We ran optB86b-vdW on Ga2SeS [P321, #150] and found that its net moment is 0.00 μB per atom.